DFT results

[rev-vdW-DF2] MoO₂F₂ adsorbed on H-precovered Mo(110) with 10.7 H atoms per nm², periodic surface cell of 1.12 square nanometres (remark: this method missed its lab check on clean surfaces): adsorption energy (negative if bound) = -3.57 eV
[r2SCAN meta-GGA] amorphous In-Ga-Zn oxide (In:Ga:Zn = 2:2:1), In atom (bonded to 5 O; 3.83 Å from the defect) at interstitial H (charge -1; as H on metal; nearest metals In at 1.8 Å, In at 1.9 Å, Ga at 2.7 Å, Ga at 3.2 Å and In at 3.4 Å) (remark: not checked against measurements; a learned potential made the glass; usually not the lowest form at this charge; without the cell's charged background, about 0.2 eV higher per unit of positive charge; with the core hole its sign may differ): initial-state In 1s binding-energy shift (relative to its element's mean in the defect-free film) = -0.40 eV, initial-state In 1s binding-energy shift (relative to the same atom without the defect) = -0.06 eV
[HSE06 ΔSCF] SiO2 on 4H-SiC(11-20), Si atom (bonded to 3 O at 1.63 to 1.64 Å and 1 Si at 2.46 Å; 1.4 Å from the defect's centre; 3.8 Å into the amorphous SiO2 from the interface) at an O vacancy (charge 0; 4.0 Å into the amorphous SiO2 from the interface) in a stack (remark: atoms' shifts narrowly missed their lab check; one small model of the interface; the frozen core made Si's shifts 12% too large in test molecules): core-level Si 2p binding-energy shift (relative to the same atom without the defect) = -0.59 eV
[scalar-relativistic MP2] beryllium–tantalum neutral-atom pair in isolation, lowest electronic state found, classical scattering, repulsive part of the potential, vs. center-of-mass energy (remark: not checked against measurements): momentum-transfer cross section (at 100 eV) = 2.33 Å², momentum-transfer cross section (at 300 eV) = 1.31 Å², momentum-transfer cross section (at 1000 eV) = 0.613 Å², momentum-transfer cross section (at 3000 eV) = 0.271 Å²
[rev-vdW-DF2//r2SCAN+rVV10] O-covered Al(110) at a coverage of 6.7 O atoms/nm², starting from the clean surface, removal of one surface atom as AlO(g), in-plane supercell area: 0.90 nm2 (remark: not checked against measurements; a rebuilt layer, which a real surface needn't reach; an upper bound): removal energy (at the easiest site found, with any ligands taken from the surface) = 6.15 eV
[RPBE ΔSCF on r2SCAN+rVV10 geometries] bare NiSi(010), in the setting Pnma, whose b is the shortest axis, Si atom (bonded to 2 H and 2 Cl, and to Si of the surface) of intact adsorbed SiH2Cl2, coverage 0.89 per nm² (remark: not checked against measurements; the thin slab distorts; the surface is metastable, as it has a lower form; at best metastable, as a reacted form is lower): core-level Si 2p3/2 binding-energy shift (relative to Si bonded to 2 H and 2 Cl in gaseous SiH2Cl2, after adding the adsorbate-free surface's work function) = -3.56 eV
[PBE0-D3(BJ)/SMD//B3LYP-D4 with no outer waters] the aqueous conversion of [Ga(NO2)(H2O)5]²⁺ (octahedral, singlet, ligand bound by 1 O) to [Ga(NO2)(H2O)4]²⁺ (capped octahedral, singlet, ligand bound by 1 N and 2 O), balanced by liquid water; ligand, in any protonation state: nitrite (remark: not checked against measurements): standard Gibbs energy change at 25 °C = 7.4 kJ/mol
[r2SCAN+rVV10//rev-vdW-DF2] CH₂CHCCH* + O* → CHCHCCH* + OH* step on the (211) surface of Ir (remark: the same calculation in rev-vdW-DF2 missed its lab check): activation barrier from the separately adsorbed reactants = 1.71 eV
[r2SCAN meta-GGA] IGZO (InGaZnO₄) [P2/m], S atom occupying an O lattice site (S_O), Ga and Zn in ordered rows, 0 charge state, oxygen site bonded to 1 Ga at 1.94 Å and 3 In at 2.21–2.23 Å (remark: such values missed their lab check): initial-state O 1s binding-energy shift from the perfect crystal (mean over 2 atoms 3.0 Å from the defect's centre, the lower in value of 2 sorts there) = -0.04 eV, initial-state O 1s binding-energy shift from the perfect crystal (mean over 3 atoms 3.0 Å from the defect's centre, the higher in value of 2 sorts there) = 0.04 eV, initial-state O 1s binding-energy shift from the perfect crystal (one atom 3.1 Å from the defect's centre) = -0.01 eV, initial-state O 1s binding-energy shift from the perfect crystal (mean over 5 atoms 3.3 Å from the defect's centre) = -0.06 eV, initial-state O 1s binding-energy shift from the perfect crystal (one atom 4.2 Å from the defect's centre) = 0.23 eV, initial-state O 1s binding-energy shift from the perfect crystal (one atom 4.6 Å from the defect's centre) = 0.14 eV
[RPA@PBEsol//r2SCAN+rVV10] AlMe2Cl adsorbed on β-Si3N4(0001) with 6.0 OH and 6.0 NH per nm², molecularly adsorbed at 0.67 per nm² (remark: not checked against measurements; counts from the monomer, though the vapour can be largely dimers; the surface is metastable, as it has a lower form; a bond of the surface opens): adsorption energy (negative if bound) = -1.37 eV
[DFT-LDA] rock salt GaN with Er on 4.17% of the cation sites, stress-free, one quasi-random Ga46Er2N48 cell (remark: the same calculation in r2SCAN+rVV10 missed its lab check): energy relative to the wurtzite phase = 803.3 meV per formula unit
[r2SCAN meta-GGA] amorphous ternary oxide containing indium and zinc in a mole ratio of 1 to 2, O atom (bonded to 2 In and 2 Zn; to 2 In and 1 Zn without the defect; 3.69 Å from the defect) at an O vacancy (charge 0; the missing O was bonded to 4 In; nearest metals In at 1.7 Å, In at 1.8 Å, In at 2.5 Å, Zn at 2.9 Å and In at 2.9 Å) (remark: not checked against measurements; a learned potential made the glass; includes a lasting rearrangement of the glass; with the core hole its sign may differ): initial-state O 1s binding-energy shift (relative to its element's mean in the defect-free film) = -0.54 eV, initial-state O 1s binding-energy shift (relative to the same atom without the defect) = 0.08 eV
[PBEsol on r2SCAN+rVV10 geometries] perovskite CaTiO₃ containing 1 Ca vacancy and 2 interstitial H per 8 formula units, most stable configuration found, fully relaxed, P1 symmetry, pseudocubic a ≤ b ≤ c (remark: not checked against measurements): mean Born effective charge of Ca along a = 2.41 e, mean Born effective charge of Ca along b = 2.43 e, mean Born effective charge of Ca along c = 2.49 e, mean Born effective charge of Ti along a = 6.72 e, mean Born effective charge of Ti along b = 6.47 e, mean Born effective charge of Ti along c = 6.08 e
[transition-state theory on HSE06-D3(BJ)//r2SCAN+rVV10 with a CCSD(T) cluster correction] α-cristobalite SiO₂(101) with an F coverage of 4.9 nm⁻², etch step (*O)2SiF2 + H(g) → (*O)SiHF2 + *O• (H• breaking the Si-O back bond, from the Si side; once the site has reacted with 1 HF), in-plane supercell area: 1.63 nm2 (remark: this method missed its lab check on barriers; semilocal DFT tends to lower or remove radicals' barriers): log10 of the rate of crossing the barrier in s⁻¹ (from the gas at 1 Torr, per free site, 25 °C) = -45.4, log10 of the rate of crossing the barrier in s⁻¹ (from the gas at 1 Torr, per free site, 250 °C) = -23.7, log10 of the rate of crossing the barrier in s⁻¹ (from the gas at 1 Torr, per free site, 600 °C) = -12.3
[harmonic transition-state theory on RPBE//rev-vdW-DF2] the reaction CNH* → NH* + C* on Ni(111): log10 of the forward rate constant in s⁻¹ (200 °C) = -8.4, log10 of the forward rate constant in s⁻¹ (300 °C) = -5.0, log10 of the forward rate constant in s⁻¹ (400 °C) = -2.5, log10 of the backward rate constant in s⁻¹ (300 °C, per site at unit coverages) = 1.0
[ωB97M(2)//PBE0-D3(BJ)] gas-phase reaction BH2(OMe) → BH3 + HCHO (remark: not checked against measurements): reaction enthalpy at 298 K = 239.9 kJ/mol
[DD-RSH-CAM] α-AlF3 [R-3c], Sb on Al's site (remark: a further charge may be stable): highest stable charge = 2 e, lowest stable charge = -4 e
[PBEsol ΔSCF on r2SCAN+rVV10 geometries] hydroxylated monoclinic HfO₂(1̄11) surface (2.3 terminal OH/nm², 2.3 bridging OH/nm²), C atom (in C3H9Si; bonded to 3 H and Si; one of 3 alike) of reacted SiMe3Cl (split into C3H9Si (on O) and Cl (on Hf)), surface concentration Γ = 0.76 nm⁻² (remark: its lab check passed, but had no case like this; other products may be lower): core-level C 1s binding energy (from the vacuum level of the adsorbate-free surface, calibrated to one measured line) = 289.31 eV
[CCSD(T)//ωB97X-D3(BJ)] gas-phase dissociative electron attachment e⁻ + HfCl(OMe) → HfCl⁻ + OCH3 (remark: not checked against measurements; the spin-orbit correction may lower a closed shell slightly too much): thermochemical threshold energy at 0 K = 5.07 eV
[r2SCAN-D4/SMD//B3LYP-D4 with no outer waters] solution equilibrium [TiO(OH)₄]^2- + C₂H₄O₃ <=> [TiO(C₂H₂O₃)(OH)₂]^2- + 2 H₂O with water as the solvent, ligand, in any protonation state: glycolate (remark: not checked against measurements, and ωB97M-V/SMD's mean absolute error on binding constants is 8.1 log units): log10 of the equilibrium constant at 25 °C = 16.0
[RPBE//r2SCAN+rVV10] clean GaAs(001)-β2(2×4), reaction H2O(g) → OH* + H* (dissociative adsorption) at the two atoms of one dimer (bare As and bare As), the dimer is a top one, 2.55 nm² cell (remark: not checked against measurements): adsorption energy before reaction (negative if bound) = -0.29 eV, reaction energy (from the separated reactants to the product) = 1.45 eV
[HSE06 on r2SCAN geometries] amorphous In2O3, In atom (bonded to 5 O; 3.88 Å from the defect) at an O vacancy holding one H (charge +1; as H on metal; the missing O was bonded to 3 In; nearest metals In at 2.2 Å, In at 2.2 Å, In at 2.3 Å, In at 3.8 Å and In at 3.8 Å) (remark: such values missed their lab check, which had only other elements; a learned potential made the glass; the sign means little, as η is near 1): quadrupole coupling C_Q of ¹¹⁵In = 95 MHz
[ωB97M-V//ωB97X-D3(BJ)] HfCl₄···Si(NH₂)(OSiH₃)₃ reactant complex on the gas-phase pathway to Hf(NH₂)Cl₃ + SiCl(OSiH₃)₃, singlet; second reactant: a molecular model of an amino group on oxide; surface modeled: silicon oxynitride (remark: not checked against measurements): enthalpy at 298 K relative to the separated reactants = -127.5 kJ/mol
[r2SCAN meta-GGA] a vacancy of Ta in amorphous Ta50Si20N30, mean over sites (remark: not checked against measurements; a learned potential made the glass; sites were chosen for an easy hop of the host's atom): barrier for a neighbouring Ta atom to hop in = 1.77 eV